First-principles data

crystal & space group & case & method & result & observed \\
\hline
tetragonal La-Pt-In compound LaPtIn3 & I4mm & -1% biaxial strain in the (001) plane & HISS & mean density of states in a window of roughly ±0.2 eV centred on EF 0.391 states/eV per atom; strain-induced change in total energy 0.686 meV/atom; half-trace of the in-plane stress tensor (compression negative) -0.325 GPa & - \\
AuZn & P-6m2 & on the lattice of AuAl & r2SCAN+rVV10 & mean density of states in a window of roughly ±0.2 eV centred on EF 0.375 states/eV per atom & - \\
rhombohedral NbTa2C2 (niobium tantalum carbide) & R-3m & - & vdW-DF3-opt1 & mean density of states in a window of roughly ±0.2 eV centred on EF 0.327 states/eV per atom & - \\
rhombohedral Ga2Al3P3Sb2 & R3m & on the lattice of Ga2Al3P3As2 & r2SCAN+SOC & mean density of states in a window of roughly ±0.2 eV centred on EF 0.039 states/eV per atom & - \\
hexagonal Sr-Mg-Ag compound SrMg3Ag2 & P6/mmm & - & OFR2 & mean density of states in a window of roughly ±0.2 eV centred on EF 0.524 states/eV per atom & - \\
orthorhombic PtGe2 (platinum digermanide) & Pnnm & -2% biaxial strain in the (001) plane & DFT (r2SCAN) & mean density of states in a window of roughly ±0.2 eV centred on EF 0.421 states/eV per atom; strain-induced change in total energy 8.351 meV/atom; half-trace of the in-plane stress tensor (compression negative) -3.407 GPa & - \\
tetragonal Pd-Ag-Zn compound Pd2Ag2Zn & I4/mmm & - & LAK & mean density of states in a window of roughly ±0.2 eV centred on EF 0.226 states/eV per atom & - \\
monoclinic La4SnGe3 (lanthanum tin germanide) & Cm & -3% biaxial strain in the (010) plane, other dimensions held & hybrid DFT (HSE06) & mean density of states in a window of roughly ±0.2 eV centred on EF 0.645 states/eV per atom; strain-induced change in total energy 28.89 meV/atom; half-trace of the in-plane stress tensor (compression negative) -5.808 GPa & - \\
orthorhombic V-Ni-Pt-Pd compound V2Ni2PtPd & Pmm2 & -1.5% biaxial strain in the (100) plane & DFT (LDA) & mean density of states in a window of roughly ±0.2 eV centred on EF 0.859 states/eV per atom & - \\
WMoRu3Ag3 & Amm2 & on the lattice of WMoRu3Ir3 & hybrid DFT (HSE06) & mean density of states in a window of roughly ±0.2 eV centred on EF 0.399 states/eV per atom & - \\
orthorhombic Sr-Pd-Pt-Pb compound Sr2PdPtPb6 & Amm2 & on the lattice of Sr2PdPtSn6 & BEEF-vdW & mean density of states in a window of roughly ±0.2 eV centred on EF 0.366 states/eV per atom & - \\
TiNbRu6 & P4/mmm & - & vdW-DF-C09 & mean density of states in a window of roughly ±0.2 eV centred on EF 1.180 states/eV per atom & - \\
ZrAuIn2 & P4/mmm & - & WC & mean density of states in a window of roughly ±0.2 eV centred on EF 0.413 states/eV per atom; average Fermi velocity 5.795 10⁵ m/s & - \\
Sn2AsS & R-3m & - & HISS & mean density of states in a window of roughly ±0.2 eV centred on EF 0.400 states/eV per atom; average Fermi velocity 7.614 10⁵ m/s & - \\
rhombohedral CoNiGeSi3 & R3m & +0.8% uniaxial strain along [0001] & vdW-DF2 & mean density of states in a window of roughly ±0.2 eV centred on EF 0.289 states/eV per atom; strain-induced change in total energy 0.310 meV/atom; axial stress under uniaxial loading (tensile positive) 0.762 GPa & - \\
monoclinic HfZrS2Te2 & Cm & -1% biaxial strain in the (100) plane & rVV10 & mean density of states in a window of roughly ±0.2 eV centred on EF 0.143 states/eV per atom; strain-induced change in total energy 1.832 meV/atom; half-trace of the in-plane stress tensor (compression negative) -1.044 GPa & - \\
tetragonal HfZrSi (hafnium zirconium silicide) & P4/nmm & - & DFT-PBEsol & mean density of states in a window of roughly ±0.2 eV centred on EF 0.560 states/eV per atom; VRH shear modulus G 67.55 GPa; Young's modulus (Voigt–Reuss–Hill average) 173.2 GPa; c11 175.5 GPa; c12 122.5 GPa; c13 74.88 GPa & - \\
Pd (palladium) & - & -0.8% biaxial strain in the (110) plane & DFT-PBEsol & mean density of states in a window of roughly ±0.2 eV centred on EF 2.192 states/eV per atom; average Fermi velocity 3.016 10⁵ m/s; direction-averaged Drude plasma frequency 7.531 eV; orientation-averaged ρλ product 4.030 10⁻¹⁶ Ω m²; strain-induced change in total energy 1.385 meV/atom; half-trace of the in-plane stress tensor (compression negative) -2.093 GPa & unstrained Pd (Fm-3m): plasma energy 6.5 eV (crystalline, Drude range up to 0.16 eV, damping 0.16 eV, optical) \\
YCo2P2 & I4/mmm & - & revTPSS & mean density of states in a window of roughly ±0.2 eV centred on EF 0.380 states/eV per atom; spin polarisation near the Fermi level 1.51 %; largest local spin magnetic moment μ_spin 0.700 Bohr magnetons & - \\
orthorhombic V-Pd compound VPd & Pmma & +1.5% uniaxial strain along [100], other dimensions held & DFT (LDA) & mean density of states in a window of roughly ±0.2 eV centred on EF 1.266 states/eV per atom; average Fermi velocity 2.695 10⁵ m/s & - \\
beta1-trinickel silicide & - & +2% uniaxial strain along [110] & DFT (r2SCAN) & mean density of states in a window of roughly ±0.2 eV centred on EF 0.549 states/eV per atom; average Fermi velocity 1.591 10⁵ m/s; strain-induced change in total energy 3.757 meV/atom; axial stress under uniaxial loading (tensile positive) 5.682 GPa & - \\
tetragonal Hf-Cu-Al compound HfCu4Al3 & P4/mmm & on the lattice of HfIr4Al3 & HISS & mean density of states in a window of roughly ±0.2 eV centred on EF 0.255 states/eV per atom & - \\
Ru3AuAl4 & Pmmm & - & HSEsol & mean density of states in a window of roughly ±0.2 eV centred on EF 0.156 states/eV per atom & - \\
tetragonal V2MoSi (vanadium molybdenum silicide) & P4_2/mmc & - & DFT-PBEsol & mean density of states in a window of roughly ±0.2 eV centred on EF 0.689 states/eV per atom; VRH shear modulus G 126.9 GPa; Young's modulus (Voigt–Reuss–Hill average) 321.6 GPa; c11 418.0 GPa; c12 138.3 GPa; c13 132.0 GPa & - \\